{"compound": "TaRuSi", "space_group": "P21/m", "method": "r2SCAN meta-GGA", "lattice parameter along the a axis [Å]": 6.409, "unit-cell parameter b [Å]": 3.732, "lattice constant c [Å]": 10.99, "theoretical density [g/cm³]": 11.76, "average distance from each atom to its closest neighbor [Å]": 2.485, "lattice angle β of the conventional cell [deg]": 90.86}